DFT results

## LaMn4Al8 (space group No. 139)
r²SCAN results
mean vibrational wavenumber of the La sublattice: 121 cm-1
mean vibrational wavenumber of the Mn sublattice: 205 cm-1
mean vibrational wavenumber of the Al sublattice: 253 cm-1

## LiGaI3 (space group No. 11)
r2SCAN+rVV10 results
mean vibrational wavenumber of the Li sublattice: 181 cm-1
mean vibrational wavenumber of the Ga sublattice: 164 cm-1
mean vibrational wavenumber of the I sublattice: 74 cm-1

## ThCu2 (space group No. 191)
r²SCAN results
mean vibrational wavenumber of the Th sublattice: 76 cm-1
mean vibrational wavenumber of the Cu sublattice: 138 cm-1

## CsNaSe (space group No. 129)
r2SCAN+rVV10 results
mean vibrational wavenumber of the Cs sublattice: 55 cm-1
mean vibrational wavenumber of the Na sublattice: 165 cm-1
mean vibrational wavenumber of the Se sublattice: 100 cm-1

## PtRu2O6 (space group P-3m1)
r²SCAN results
average phonon frequency: 413 cm-1
equivalent Debye temperature for the first phonon frequency moment: 792 K
maximum phonon gap: 42 cm-1
zero-point energy: 76.8 meV/atom
gravimetric heat capacity at constant volume (298 K): 0.324 J/g·K

## Dy2Zn(SO4)2(TeO3)2 (space group No. 2)
r²SCAN results
mean vibrational wavenumber of the Dy sublattice: 131 cm-1
mean vibrational wavenumber of the Zn sublattice: 178 cm-1
mean vibrational wavenumber of the Te sublattice: 188 cm-1
mean vibrational wavenumber of the S sublattice: 688 cm-1
mean vibrational wavenumber of the O sublattice: 478 cm-1

## TlInS2 (thallium indium sulfide) (space group No. 166)
r²SCAN results
mean vibrational wavenumber of the Tl sublattice: 41 cm-1
mean vibrational wavenumber of the In sublattice: 112 cm-1
mean vibrational wavenumber of the S sublattice: 205 cm-1

## Mg3Si9B36C (space group No. 160)
r²SCAN results
mean vibrational wavenumber of the Mg sublattice: 132 cm-1
mean vibrational wavenumber of the Si sublattice: 383 cm-1
mean vibrational wavenumber of the B sublattice: 699 cm-1
mean vibrational wavenumber of the C sublattice: 789 cm-1